Computed values

Calculations on the reaction Si-C + HCl → Si-Cl + H-C of one molecule with one Si-C bond in amorphous silicon oxycarbide with 9% C and no H (modelled as Si42C10O64) (at one 1.88 Å bond picked for a low transition state, with the attacked Si bonded to 2 O and 2 C, and the leaving C to 4 Si at angles of 87°, 109° and 139° to the bond) with r2SCAN+rVV10 (remark: the glass is a bond-switching model; rough, as the saddle's unstable mode wasn't resolved) yield a ZPE of the transition state minus that of the free gas and the empty glass of 0.04 eV.